Crystal & Symmetry & Case & Functional & Remark & Result \\
\hline
hexagonal titanium & P6$_3$/mmc, no. 194 & randomly distributed O interstitials, 6.2 per 100 lattice sites & r2SCAN on PBEsol geometries & - & approximate relative contribution of titanium to the PDOS at E$_F$ 100 %; approximate relative contribution of oxygen to the PDOS at E$_F$ 0.0 % \\
amorphous AuAl & - & melt-quenched & r2SCAN on PBEsol geometries & a learned potential made the glass & rough relative contribution of gold to the PDOS at the Fermi level 75 %; rough relative contribution of aluminum to the PDOS at the Fermi level 25 % \\
tetragonal pentamolybdenum trisilicide & I4/mcm, no. 140 & randomly distributed substitutional Mo on Si sites, 6.2 per 100 lattice sites, or 17% of the Si sites & r2SCAN on PBEsol geometries & - & approximate relative contribution of silicon to the PDOS at E$_F$ 1 %; approximate relative contribution of molybdenum to the PDOS at E$_F$ 99 % \\
Ta2N & P-3m1 & randomly placed Cl atoms on N sites, 12.1 per 100 lattice sites, or 36% of the N sites & r2SCAN on PBEsol geometries & the lattice partly rebuilt itself on relaxing; a cell changed shape, which a film might not allow; not fully relaxed & approximate relative contribution of tantalum to the PDOS at E$_F$ 95 %; approximate relative contribution of nitrogen to the PDOS at E$_F$ 3 %; approximate relative contribution of chlorine to the PDOS at E$_F$ 2 % \\
RuAl & Pm-3m & randomly placed Ru atoms on Al sites, 6.1 per 100 lattice sites, or 12% of the Al sites & r2SCAN on PBEsol geometries & run without spin, though such a defect may be magnetic & approximate relative contribution of ruthenium to the PDOS at E$_F$ 100 %; approximate relative contribution of aluminum to the PDOS at E$_F$ 0.0 % \\
tetragonal vanadium trialuminide & I4/mmm, no. 139 & atomic site-swapping disorder, D022 structure, long-range order parameter 0.00, where 1 is ordered and 0 random & r2SCAN on PBEsol geometries & run without spin, though such a defect may be magnetic; a cell changed shape, which a film might not allow & approximate relative contribution of aluminum to the PDOS at E$_F$ 15 %; approximate relative contribution of vanadium to the PDOS at E$_F$ 85 % \\
amorphous Ta48Al12C40 & - & melt-quenched & r2SCAN on PBEsol geometries & some light atoms bonded to each other; one sample is partly crystalline; a learned potential made the glass & rough relative contribution of tantalum to the PDOS at the Fermi level 87 %; rough relative contribution of aluminum to the PDOS at the Fermi level 2 %; rough relative contribution of carbon to the PDOS at the Fermi level 11 % \\
cubic tantalum & Im$\bar{3}$m, no. 229 & randomly distributed substitutional Al on Ta sites, 12.0 per 100 lattice sites & r2SCAN on PBEsol geometries & - & approximate relative contribution of tantalum to the PDOS at E$_F$ 100 %; approximate relative contribution of aluminum to the PDOS at E$_F$ 0.0 % \\
Os$_2$Al$_3$ as a non-crystalline solid & - & melt-quenched & r2SCAN on PBEsol geometries & a learned potential made the glass & rough relative contribution of osmium to the PDOS at the Fermi level 92 %; rough relative contribution of aluminum to the PDOS at the Fermi level 8 % \\
Co & P63/mmc & randomly placed interstitial H atoms, 6.2 per 100 lattice sites, begun with parallel moments & DFT (PBEsol) & - & approximate relative contribution of cobalt to the PDOS at E$_F$ 100 %; approximate relative contribution of hydrogen to the PDOS at E$_F$ 0.0 % \\
Pd2Si & P-62m & randomly placed interstitial O atoms, 3.2 per 100 lattice sites & r2SCAN on PBEsol geometries & many defects may have changed form on relaxing; a cell changed shape, which a film might not allow & approximate relative contribution of silicon to the PDOS at E$_F$ 13 %; approximate relative contribution of palladium to the PDOS at E$_F$ 83 %; approximate relative contribution of oxygen to the PDOS at E$_F$ 3 % \\
cubic nickel monoaluminide & Pm$\bar{3}$m, no. 221 & random distribution of nickel vacancies, 11.8 per 100 lattice sites, or 24% of the Ni sites & r2SCAN on PBEsol geometries & - & approximate relative contribution of nickel to the PDOS at E$_F$ 87 %; approximate relative contribution of aluminum to the PDOS at E$_F$ 13 % \\
tetragonal ditungsten nitride & I4$_1$/amd, no. 141 & randomly distributed substitutional H on N sites, 3.1 per 100 lattice sites, or 9% of the N sites & r2SCAN on PBEsol geometries & - & approximate relative contribution of tungsten to the PDOS at E$_F$ 94 %; approximate relative contribution of nitrogen to the PDOS at E$_F$ 6 %; approximate relative contribution of hydrogen to the PDOS at E$_F$ 0.0 % \\